TiVZn4(110) (P4/mmm), 3.8 Å thick; hybrid DFT (HSE06); calculated VBM–CBM gap: 0.0 eV
Hf2IrPd, film with its surfaces parallel to the (001) planes, ~9 Å thick, indexed on the ordered crystal's axes; hybrid DFT (HSE06); calculated VBM–CBM gap: 0.0 eV
Sc3GaN4 (C2/m); mBEEF; calculated VBM–CBM gap: 1.1 eV
δ-lithium metaaluminate(110), 5.5 Å thick; PBEsol+D3(BJ); calculated VBM–CBM gap: 3.9 eV
Br6Ge2Pb (C2/m), 2D form, 1L; mBEEF; calculated VBM–CBM gap: 2.9 eV
AgPt(010) (Pmmn), 7.1 Å thick; hybrid DFT (HSE06); calculated VBM–CBM gap: 0.0 eV
S2SeTe2Zn5 (R3m); DFT-LDA (remark: doubtful: the gap is so narrow that the bands may be crossed or inverted); calculated VBM–CBM gap: 0.1 eV
Re2SSeTe2 (P-1); HSE06+D3(BJ); calculated VBM–CBM gap: 1.1 eV
Cu4RuY5 (P4/mmm); BEEF-vdW; calculated VBM–CBM gap: 0.0 eV
Al3Hf3Pd2Rh, film with its surfaces parallel to the (10-10) planes, ~12 Å thick, indexed on the ordered crystal's axes; DFT-LDA; calculated VBM–CBM gap: 0.0 eV
BeCu(110) (Pm-3m), 3.8 Å thick; DFT (r2SCAN); calculated VBM–CBM gap: 0.0 eV
CrKSeTe (R3m); hybrid DFT (HSE06); calculated VBM–CBM gap: 1.1 eV